## Ag2RhI6 (space group R-3)
rVV10 results
volume: 32 A^3/atom

## L12 DyAl3
mBEEF results
volume: 19 A^3/atom

## Be1 Cd1 Se2 (space group #33)
r2SCAN results
volume: 22 A^3/atom

## Nb4 W3 (space group #166)
r²SCAN+SOC results
volume: 17 A^3/atom

## Pb3SnSe2Te2 (space group Cm)
PBEsol results
volume: 30 A^3/atom

## Co5Ga4Al (space group P4/mmm)
MACE-MPA-0 (machine-learned potential) results
volume: 12 A^3/atom

## Hf2ZnAl3 (space group R-3m)
r2SCAN results
volume: 17 A^3/atom

## Mg8Ru4Al3In (space group Imm2)
r2SCAN results
volume: 18 A^3/atom